Calculated properties

DFT (r2SCAN) gives Mn on Nb's site in ferroelectric LiNbO3 (R3c) a Bader charge of the Mn atom (defect charge +2) of 2.15 e, a Bader charge of the Mn atom (defect charge +1) of 2.11 e, a Bader charge of the Mn atom (defect charge 0) of 2.07 e, a Bader charge of the Mn atom (defect charge -1) of 2.03 e, a Bader charge of the Mn atom (defect charge -2) of 1.87 e and a Bader charge of the Mn atom (defect charge -3) of 1.63 e.